Simulation summary

Formula & System & Functional & Remark & Result \\
\hline
amorphous InGaZnO4 of low density (4.75 g/cm³) & Zn atom (bonded to 3 O; 3.97 Å from the defect) at an O vacancy holding one H (charge +1; as H on metal; the missing O was bonded to 2 Ga and 1 Zn; nearest metals Zn at 2.0 Å, Ga at 2.5 Å, Ga at 3.3 Å, In at 3.6 Å and In at 3.7 Å) & DFT-r2SCAN & such values missed their lab check; a learned potential made the glass; includes a lasting rearrangement of the glass & ⁶⁷Zn quadrupolar coupling constant C_Q 49.3 MHz; electric field gradient asymmetry parameter 0.30 \\
amorphous InGaZnO_x (In/Ga/Zn molar ratio 1/2/1) & Zn atom (with a share of the trapped electrons; neighbours O at 1.95, 1.99 and 2.07 Å; nearest metal In at 2.67 Å; 1.75 Å from the defect) at an O vacancy holding one H (charge -1; as H on metal; the missing O was bonded to 3 Ga; nearest metals In at 1.6 Å, Zn at 1.7 Å, In at 2.6 Å, Ga at 2.7 Å and Zn at 3.9 Å) & DFT-r2SCAN & such values missed their lab check; a learned potential made the glass; metals trap two of the electrons, and in HSE06 such forms are almost never as stable as charge +1 & ⁶⁷Zn quadrupolar coupling constant C_Q 16.7 MHz; electric field gradient asymmetry parameter 0.27 \\
amorphous InGaZnO_x (In/Ga/Zn molar ratio 3/1/1) & Zn atom (bonded to 4 O; 3.48 Å from the defect) at an O vacancy holding one H (charge +1; as H on metal; the missing O was bonded to 1 In and 3 Zn; nearest metals In at 2.0 Å, Zn at 2.1 Å, Zn at 2.2 Å, Zn at 2.7 Å and Zn at 3.2 Å) & LAK on r2SCAN geometries & such values missed their lab check; a learned potential made the glass & ⁶⁷Zn quadrupolar coupling constant C_Q 42.6 MHz \\
amorphous In-Ga-Zn oxide (In:Ga:Zn = 1:3:6) & Zn atom (bonded to 4 O at 1.97 to 2.02 Å), defect-free, quenched sample 2 & r2SCAN with semicore states & such values missed their lab check; a learned potential made the glass & ⁶⁷Zn quadrupolar coupling constant C_Q 18.3 MHz \\
amorphous indium zinc oxide with an atomic In:Zn ratio of 1:3 & Zn atom (bonded to 4 O; to 5 O without the defect; 3.64 Å from the defect) at interstitial H (charge -1; as a hydroxyl; nearest metals Zn at 2.3 Å, Zn at 2.4 Å, In at 2.7 Å, Zn at 2.7 Å and Zn at 2.8 Å) & DFT-r2SCAN & such values missed their lab check; a learned potential made the glass; it may ionize in a larger cell; metals trap two of the electrons, and in HSE06 such forms are almost never as stable as charge +1 & ⁶⁷Zn quadrupolar coupling constant C_Q -20.6 MHz; electric field gradient asymmetry parameter 0.50 \\
amorphous InGaZnO_x (In/Ga/Zn molar ratio 1/1/2) & Zn atom (bonded to 4 O at 1.91 to 2.09 Å), quenched, defect-free, sample ID 3 & DFT-r2SCAN & such values missed their lab check; a learned potential made the glass & ⁶⁷Zn quadrupolar coupling constant C_Q -22.4 MHz; electric field gradient asymmetry parameter 0.65 \\
amorphous InGaZnO_x (In/Ga/Zn molar ratio 1/1/4) & Zn atom (bonded to 4 O; 2.85 Å from the defect) at an O vacancy holding one H (charge -1; as H on metal; the missing O was bonded to 1 In and 2 Zn; nearest metals Zn at 1.9 Å, Zn at 1.9 Å, In at 2.5 Å, Zn at 3.0 Å and Ga at 3.1 Å) & HSE06 on r2SCAN geometries & such values missed their lab check; a learned potential made the glass; metals trap two of the electrons, and in HSE06 such forms are almost never as stable as charge +1; includes a lasting rearrangement of the glass & ⁶⁷Zn quadrupolar coupling constant C_Q 18.1 MHz \\
amorphous InGaZnO_x (In/Ga/Zn molar ratio 5/1/6) & Zn atom (bonded to 4 O at 1.93 to 2.14 Å), quenched, defect-free, sample ID 3 & DFT-r2SCAN & such values missed their lab check; a learned potential made the glass & ⁶⁷Zn quadrupolar coupling constant C_Q -17.1 MHz; electric field gradient asymmetry parameter 0.56 \\